DFT results

Al2Si5C5N2 (R3m) | r²SCAN | magnetic moment 0.00 μ_B/atom
AgAlInLiSe4 (I-4) | HSE06+D3 | magnetic moment 0.00 μ_B/atom
CaMnSb3 (Pbcm) | r²SCAN | magnetic moment 0.00 μ_B/atom
InS2Y3 (P63/mmc) | r²SCAN | magnetic moment 0.00 μ_B/atom
InMgO4Zn2 (I-42m) | r²SCAN | magnetic moment 0.00 μ_B/atom
Bi28K4Sn11Sr28 (P23) | r2SCAN+rVV10 | magnetic moment 0.00 μ_B/atom
Fe3HfSb3Ta2 (Imm2) | r²SCAN | magnetic moment 0.00 μ_B/atom
HfTaN (P3m1) | GGA-PBEsol | magnetic moment 0.00 μ_B/atom
ordered Ba0.5Ca0.5CdSnP2 (R3m) | r²SCAN | magnetic moment 0.00 μ_B/atom
AsCuKZn (R3m) | r2SCAN+rVV10 (remark: the magnetic order is undecided) | magnetic moment 0.17 μ_B/atom
Cu4AgBe3 (P4/mmm) | r²SCAN | magnetic moment 0.00 μ_B/atom
Na2PtAl3O6 (R-3m) | r²SCAN | magnetic moment 0.00 μ_B/atom
VGe2 (I4/mmm) | r²SCAN | magnetic moment 0.00 μ_B/atom
Y3CuP3 (P63/mmc) | r²SCAN | magnetic moment 0.00 μ_B/atom
HfTe4 (P4/mcc) | r2SCAN+rVV10 | magnetic moment 0.00 μ_B/atom
W2IrB6 (Cmcm) | r²SCAN | magnetic moment 0.00 μ_B/atom
ordered Sb2Te2Se0.5S0.5 (R-3m) | r2SCAN+rVV10 | magnetic moment 0.00 μ_B/atom
B8Mg3Sc (Fmmm) | r²SCAN | magnetic moment 0.00 μ_B/atom
CaHfTeO6 (P312) | r²SCAN | magnetic moment 0.00 μ_B/atom
B3V (R-3m) | r²SCAN | magnetic moment 0.00 μ_B/atom
AlCLa3O4 (P4/nmm) | r²SCAN | magnetic moment 0.00 μ_B/atom
In4Sn3 (R-3m) | r²SCAN | magnetic moment 0.00 μ_B/atom
BiGaTe2 (R-3m) | HSE06+D3 | magnetic moment 0.00 μ_B/atom
Ga2P4SnZn (Pmn21) | r²SCAN | magnetic moment 0.00 μ_B/atom
Cu2O15V6 (P-1) | r²SCAN (remark: the magnetic order is undecided) | magnetic moment 0.03 μ_B/atom
HgPd4Pm (F-43m) | r²SCAN (remark: 4f moments left out) | magnetic moment 0.00 μ_B/atom
BeO6Sc2Ti (Pnma) | r²SCAN | magnetic moment 0.00 μ_B/atom
ordered ZnSn0.5Si0.5P2 (I-4) | r²SCAN | magnetic moment 0.00 μ_B/atom
GeTa2V3 (P63/mmc) | r²SCAN | magnetic moment 0.00 μ_B/atom
CaIn2RuZr2 (P4/mmm) | r²SCAN | magnetic moment 0.00 μ_B/atom
Re2SeS3 (P-1) | vdW-DF-cx | magnetic moment 0.00 μ_B/atom
Rb3KLi2Fe2F12 (R3m) | r²SCAN | magnetic moment 0.00 μ_B/atom